DFT results

We ran LAK on r²SCAN geometries on an O atom (bonded to 1 Ga and 3 Zn; 2.87 Å from the defect) at an O vacancy holding one H (charge -1; as H on metal; the missing O was bonded to 1 In and 3 Zn; nearest metals Zn at 1.6 Å, Zn at 1.8 Å, In at 2.0 Å, Zn at 2.1 Å and Zn at 3.5 Å) in amorphous InGaZnO_x (In/Ga/Zn molar ratio 1/1/4) (remark: such values missed their lab check; a learned potential made the glass; it may ionize in a larger cell; metals trap two of the electrons, and in HSE06 such forms are almost never as stable as charge +1) and found that its oxygen-17 quadrupolar coupling C_Q is -2.68 MHz.

When monoclinic (P21/c) ZrO2 with Ge on 6.25% of cation sites, the dopants filling adjacent cation planes in turn, normal to the polar phase's b axis (stress-free, Zr30Ge2O64 cell) is calculated with DFT (LDA) (remark: not checked against measurements), the total energy difference with respect to the polar Pca2_1 polymorph is -32.9 meV per formula unit.

When SiHN(C(CH3)(NCH3))(CH3)* → SiN(C(CH3)(NCH3))(CH3)* + H* on Si-terminated RhSi(011) (MnP-type, b < a < c) is calculated with harmonic transition-state theory on r²SCAN+rVV10//rev-vdW-DF2 (remark: the same calculation in rev-vdW-DF2 missed its lab check on barriers), the log₁₀ of the forward rate constant k_f (s⁻¹) at 200 °C is 9.5, the log₁₀ of the forward rate constant k_f (s⁻¹) at 300 °C is 10.2, the log₁₀ of the forward rate constant k_f (s⁻¹) at 400 °C is 10.6 and the log10 k_b (s⁻¹ per site, unit coverages) at 300 °C is 10.0.

When the loss of one Cl atom from adsorbed Al(CH3)2Cl to the Mo(111) surface, leaving Al(CH3)2* and Cl* is calculated with r²SCAN+rVV10//rev-vdW-DF2 (remark: the same calculation in rev-vdW-DF2 missed its lab check), the activation energy from the adsorbed reactant is 0.27 eV and the transition-state energy relative to the gas-phase reactant is -3.51 eV.

When a surface Si atom (bonded to O and 2 Si, and to O of the adsorbate; 1.4 Å below the adsorbate-free surface's top heavy atom) beside reacted MeSO3H (split into CH4O2S (with no bond to the surface) and O (on Si)) on OH- and H-passivated Si(100)-2×1 (one of each per dimer, OH lining one side of the row and H the other) (coverage 0.85 per nm²) is calculated with r²SCAN ΔSCF on r²SCAN+rVV10 geometries (remark: its lab check passed, but had no case like this; other products may be lower), the Si 2p3/2 XPS peak position on a binding-energy scale zeroed at the adsorbate-free surface's vacuum level and calibrated with one measured line is 105.28 eV, the Si 2p3/2 BE shift from the substrate signal is 1.71 eV, the initial-state term of ΔE_B(Si 2p3/2) relative to the substrate line is 0.93 eV and the relaxation contribution to the Si 2p3/2 chemical shift with respect to the substrate peak is 0.78 eV.

When Ge on Hf's site in HfZrO4 (space group P21) (an ordered alloy) is calculated with DFT-r2SCAN, the closest germanium–oxygen distance, charge state +2 is 1.85 angstrom, the germanium displacement from the lattice site in the +2 charge state is 0.39 angstrom, the closest germanium–oxygen distance, charge state +1 is 1.91 angstrom, the germanium displacement from the lattice site in the +1 charge state is 0.33 angstrom, the closest germanium–oxygen distance, charge state 0 is 1.88 angstrom and the germanium displacement from the lattice site in the 0 charge state is 0.25 angstrom.

We ran ωB97M-V//ωB97X-D3(BJ) on the gas-phase EI fragmentation pathway TiOI + e⁻ → TiI + O⁺ + 2e⁻ (remark: not checked against measurements) and found that its reaction threshold energy from thermochemistry at 0 K is 20.74 eV.

When the reaction [C6H6N]* + HfCp2Cl2 → Cl* + [C6H6N]Hf(C5H5)2Cl (HfCp2Cl2 = dichlorobis(cyclopentadienyl)hafnium) at a full inhibitor layer of aniline (bound by aniline + OH* → C6H6N* + H2O; 4.2 per nm²), less one molecule per cell, on amorphous HfO2 surface with an OH density of 6.7 nm⁻² (1.19 nm² cell, gas at 10 Pa) is calculated with transition-state theory on ωB97M-V//r²SCAN+rVV10 (remark: not checked against measurements; one patch of a glass that a learned potential made; with estimated vibrations), the Arrhenius activation energy for product desorption into the gas phase at 250 °C is 1.39 eV and the log10 of the rate coefficient for desorption of the gaseous product in s⁻¹ at 250 °C is 4.5.

When the reaction Si2H6(g) → Si2H5* + H* (dissociative adsorption) at the two atoms of one dimer (bare Si and bare Si) on clean Si(001)-(2×1) surface with a nearby P atom in the nearest equivalent top site without a bond to the reaction site (2.36 nm² cell) is calculated with r²SCAN+rVV10, the Si-Si bond length of the newly formed bond in the product is 2.34 angstrom and the new H-Si bond length in the product is 1.49 angstrom.

When the gas-phase dissociative ionization e⁻ + C2HCl3 → CCl2⁺ + CHCl + 2 e⁻ (parent molecule: trichloroethylene) is calculated with r²SCAN-D4//ωB97X-D3(BJ) (remark: a ground state's spin is unsure), the reaction threshold energy from thermochemistry at 0 K is 14.59 eV.

We ran transition-state theory on HSE06-D3(BJ)//r²SCAN+rVV10 on the reaction [C3H6Cl2Si]H* + RuO4 → [C3H6Cl2Si]ORuO2(OH)* at a full inhibitor layer of trichloro(propyl)silane (bound by Si(nPr)Cl3 + H* → SiC3H7Cl2* + HCl; 2.6 per nm²), less one molecule per cell, on a-Si3N4 surface bearing 4.3 NH2 groups and 4.3 NH groups per nm² (1.16 nm² cell, gas at 10 Pa) (remark: not checked against measurements; from a constrained structure, not a true saddle; its edge-sharing tetrahedra may be unusually reactive; one patch of a glass that a learned potential made; the product can fall back, so it assumes a further step that takes 1 s; the slab has a lower form; with estimated vibrations) and found that its log₁₀ of the net reaction rate per surface site (s⁻¹) at 150 °C, side reactions ignored is 0.3, its log₁₀ of the net reaction rate per surface site (s⁻¹) at 250 °C, side reactions ignored is 0.2 and its log₁₀ of the net reaction rate per surface site (s⁻¹) at 350 °C, side reactions ignored is 0.1.

We ran PBE0-D3(BJ) on gaseous InHEt2 and found that its permanent dipole moment is 0.71 D, its HOMO level is -6.60 eV, its theoretical frontier orbital energy gap is 5.37 eV, its zero-point vibrational energy is 351.8 kJ/mol, its standard molar entropy at 298 K is 396 J/(mol K) and its strongest infrared absorption peak, harmonic wavenumber is 1748 cm⁻¹.

We ran r²SCAN+rVV10 on an MFM capacitor at V = 0 (film: Pca21 Hf0.5Zr0.5O2 (001), both electrodes: Ag (111)) (8 cation planes thick, ordered alloy, fcc Ag strained to fit the film, abrupt single-domain model, polarization counted from cubic fluorite) (remark: not checked against measurements) and found that its out-of-plane polarization P_z of the film's central structure, evaluated at zero field with cubic fluorite as the reference is 60.0 μC/cm2, its electric displacement field at the center of the film is 60.6 μC/cm2, its through-thickness strain in the middle of the film relative to bulk strained to the same in-plane lattice is -0.3 % and its mean out-of-plane polar cation–anion displacement δ_z in the bulk crystal is 0.29 angstrom.

We ran ωB97M-V//ωB97X-D3(BJ) on the gas-phase dissociative electron attachment e⁻ + SiMeI → SiI⁻ + CH3 (remark: not checked against measurements) and found that its reaction threshold energy from thermochemistry at 0 K is 1.69 eV.

We ran ωB97X-D3(BJ) on the gas-phase reaction Ti(N(CH3)2)4 + cyclo[CH2SiH2CH2SiH2] → Ti(CH2SiH2CH2SiH2N(CH3)2)(N(CH3)2)3 (second reactant: a molecular model of a carbosilane ring of two Si; surface modeled: a low-k organosilicate) (remark: another of the model's groups binds in the highest saddle, which may lie too low) and found that its ΔS‡ (298 K, 1 bar, singlet path, vs. separated reactants) is -234.9 J/(mol K) and its ZPE contribution to ΔH‡ relative to the separated reactants on the singlet surface is 15.7 kJ/mol.

We ran DFT-r2SCAN on an O atom (bonded to 2 In, 1 Ga and 1 Zn; 1.93 Å from the defect) at interstitial H (charge -1; as a hydroxyl; nearest metals Zn at 2.3 Å, In at 2.6 Å, In at 2.7 Å, In at 2.8 Å and Ga at 2.9 Å) in a-InGaZnO4 at a low density of 4.75 g/cm³ (remark: not checked against measurements; a learned potential made the glass; metals trap two of the electrons, and in HSE06 such forms are almost never as stable as charge +1; includes a lasting rearrangement of the glass; without the cell's charged background, about 0.2 eV higher per unit of positive charge; with the core hole its sign may differ) and found that its O 1s XPS binding energy shift (initial-state approximation) referenced to the mean of all O sites in the defect-free film is 0.14 eV and its initial-state O 1s core-level binding energy shift relative to the same atom in the defect-free structure is -0.02 eV.

We ran ωB97M-V//ωB97X-D3(BJ) on the gas-phase dissociation AlMe(OtBu)⁺ → AlMe + OtBu⁺ (rearranged) (remark: not checked against measurements) and found that its reaction energy for dissociation at 0 K is 3.05 eV.

We ran r²SCAN+rVV10//rev-vdW-DF2 on Al(CH3O)I(ads) → Al(CH3O)(ads) + I(ads) on Al-terminated Al3Ta(110) (remark: this method puts whole depositions too far uphill) and found that its energy change of the surface reaction, each species adsorbed on its own is 0.77 eV.

When C_Se in free-standing monolayer InSe is calculated with r²SCAN+rVV10 (remark: not checked against measurements), the formation energy when neutral (from graphite and solid Se) is 4.95 eV.

We ran harmonic transition-state theory on RPBE//rev-vdW-DF2 on the loss of one I atom from adsorbed BI3 to the Cu(111) surface, leaving BI2* and I* and found that its log₁₀ of the forward rate constant k_f (s⁻¹) at 200 °C is 12.5, its log₁₀ of the forward rate constant k_f (s⁻¹) at 300 °C is 12.5, its log₁₀ of the forward rate constant k_f (s⁻¹) at 400 °C is 12.5, its log10 k_b (s⁻¹ per site, unit coverages) at 300 °C is 7.8 and its log10 of the reactive sticking coefficient at 300 °C is -1.4.

When the reaction SiH3CH3(g) → SiH2CH3* + H* (dissociative adsorption) at the two atoms of one dimer (bare Ge and bare Ge) on Ge(001)-(2×1) with all other surface sites capped by H (2.56 nm² cell) is calculated with RPBE//r²SCAN+rVV10 (remark: r2SCAN+rVV10 missed its lab check on barriers), the barrier height referenced to the adsorbed state is 0.57 eV, the TS energy vs. separated reactants is 0.74 eV, the activation energy for the back reaction is 1.68 eV and the max(E_j − E_i) over all states i and later states j of the reaction path is 0.74 eV.

When the reaction [C2H2N3]* + HfCp(NMe2)3 → NMe2* + [C2H2N3]Hf(C5H5)(NMe2)2 (HfCp(NMe2)3 = (cyclopentadienyl)tris(dimethylamido)hafnium) at a full inhibitor layer of 1,2,4-triazole (bound by triazole + OH* → C2H2N3* + H2O; 3.4 per nm²) on amorphous SiO2 with 4.1 OH per nm² (1.45 nm² cell) is calculated with ωB97M-V//r²SCAN+rVV10 (remark: not checked against measurements; one patch of a glass that a learned potential made; the by-product is still bonded; the slab has a lower form), the energy of reaction for forming the intermediate from isolated reactants (by-product not yet released) is -1.35 eV.

We ran DFT-HSE06 on the polar Pca2₁ phase of HfO2 with 12.5 cat.% Nb and N on 6.25% of anion sites (stress-free, one quasi-random Hf28Nb4O60N4 cell, single domain, axis 1 the long one and 3 along the polarization as counted from fluorite) (remark: not checked against measurements) and found that its stiffness coefficient C44 is 96 GPa, its stiffness coefficient C55 is 88 GPa and its stiffness coefficient C66 is 132 GPa.

When breakdown of CCO already adsorbed on ruthenium (10-15) into CO* and adsorbed C is calculated with harmonic transition-state theory on rev-vdW-DF2 (remark: this method missed its lab check on barriers), the log₁₀ of the forward rate constant k_f (s⁻¹) at 200 °C is 8.2, the log₁₀ of the forward rate constant k_f (s⁻¹) at 300 °C is 9.2, the log₁₀ of the forward rate constant k_f (s⁻¹) at 400 °C is 9.9 and the log10 k_b (s⁻¹ per site, unit coverages) at 300 °C is 4.7.